| formula | space group | system | functional | remark | surface energy γ [J m-2] |
|---|---|---|---|---|---|
| Cu4PdZn5 | P4/mmm | (110) facet, slab thickness = 6.3 Å | MACE-MPA-0 (machine-learned potential) | doubtful: the cells may differ in a second way, such as a distortion that only some of them made, so their differences needn't come from the stated change | 1.01 |
| AlAu2Ca2 | C2/c | (100) facet, slab thickness = 19.7 Å | hybrid DFT (HSE06) | doubtful: it includes the strain energy of another functional's geometry | 0.63 |
| AgInSTe | Cc | (010) facet, slab thickness = 13.0 Å | hybrid DFT (HSE06) | - | 0.31 |
| FePdSb4 | P2_1/c | (010) facet, slab thickness = 12.7 Å | DFT (r2SCAN) | - | 0.62 |
| BaF6Ni | R-3m | (11-20) facet, slab thickness = 7.3 Å | DFT (PBEsol) | - | 0.21 |
| In2N2Sr | P6_3/mmc | (11-20) facet, slab thickness = 5.2 Å | PET-MAD-S 1.6+D3(BJ) (machine-learned potential) | - | 1.37 |
| Sc3Cu | Pnma | (010) surface, 8.7 Å film | PET-OMat-S+D3(BJ) (machine-learned potential) | doubtful | 1.71 |
| IrRhSnZn | F-43m | (110) facet, slab thickness = 11.0 Å | r²SCAN+SOC | doubtful: it includes the strain energy of another functional's geometry | 1.24 |
| Sc3AuIn2 | P4/mmm | (110) surface, 9.4 Å film | r²SCAN+SOC | doubtful: it includes the strain energy of another functional's geometry | 1.09 |
| Ag2BaGa2Mg2 | R-3m | (10-11) facet, slab thickness = 7.8 Å | optPBE-vdW | doubtful: it includes the strain energy of another functional's geometry | 0.85 |
| AlAu2Pd2 | I4/mmm | (110) facet, slab thickness = 8.2 Å | r²SCAN+SOC | doubtful: it includes the strain energy of another functional's geometry | 1.33 |
| Mo3NbV | Cmcm | (001) facet, slab thickness = 8.8 Å | DFT (r2SCAN) | - | 2.79 |
| Br2Cl4Cs2Te | I4/mmm | (101) facet, slab thickness = 12.2 Å | rev-vdW-DF2 | - | 0.15 |
| Al3Ga2RuSc3 | P-62m | (10-10) facet, slab thickness = 22.9 Å | MACE-MPA-0 (machine-learned potential) | - | 1.35 |
| CsLi2Sb | Pmmn | (100) surface, 14.3 Å film | DFT (r2SCAN) | - | 0.46 |
| As4BGa2In | Cm | (010) facet, slab thickness = 5.9 Å | mBEEF | doubtful: it includes the strain energy of another functional's geometry | 0.54 |
| Ca4InSb | P4/mmm | (101) facet, slab thickness = 12.9 Å | r²SCAN+SOC | doubtful: it includes the strain energy of another functional's geometry | 0.48 |
| ZrRh3Zn2 | P-3m1 | (10-10) surface, 7.5 Å film | hybrid DFT (HSE06) | doubtful: it includes the strain energy of another functional's geometry | 2.12 |
| BNi2Pd | Cmcm | (001) facet, slab thickness = 13.3 Å | DFT (r2SCAN) | - | 2.20 |
| CdSe4TeZn4 | I-4m2 | (100) facet, slab thickness = 4.1 Å | mBEEF | doubtful: it includes the strain energy of another functional's geometry | 0.24 |
| Mn4Co3Ni | I4/mmm | (100) surface, 4.0 Å film | DFT (r2SCAN) | - | 2.35 |
| Ta5W | Cmmm | (100) facet, slab thickness = 13.8 Å | hybrid DFT (HSE06) | doubtful: it includes the strain energy of another functional's geometry | 2.82 |
| C2TaZr | P4/nmm | (101) facet, slab thickness = 9.1 Å | hybrid DFT (HSE06) | doubtful: it includes the strain energy of another functional's geometry | 3.79 |
| AgCl6Rb2Rh | Fm-3m | (110) facet, slab thickness = 10.5 Å | PET-OMat-S (machine-learned potential) | - | 0.20 |
| Pd3S2 | R32 | (0001) facet, slab thickness = 10.3 Å | MACE-MPA-0 (machine-learned potential) | - | 0.29 |
| BiCuS3Sr | P2_1/m | (010) facet, slab thickness = 7.9 Å | DFT (PBEsol) | - | 0.58 |
| Cu2RhTi | I4/mmm | (100) facet, slab thickness = 3.6 Å | DFT (r2SCAN) | - | 2.10 |
| GaNiZr4 | P4/mcc | (101) facet, slab thickness = 6.1 Å | DFT-LDA | doubtful: it includes the strain energy of another functional's geometry | 1.96 |
| Sc4Y | I4/mmm | (110) facet, slab thickness = 4.7 Å | HISS | doubtful: it includes the strain energy of another functional's geometry | 0.99 |
| Ca2Pd3Sb | P6_3/mmc | (10-10) facet, slab thickness = 9.7 Å | PET-OMat-S (machine-learned potential) | - | 0.85 |
| NaAlH4 | I41/a | (101) surface, 13.5 Å film | DFT (r2SCAN) | - | 0.24 |
| SrPt2Ge | P63/mmc | (10-10) surface, 11.3 Å film | hybrid DFT (HSE06) | doubtful: it includes the strain energy of another functional's geometry | 1.29 |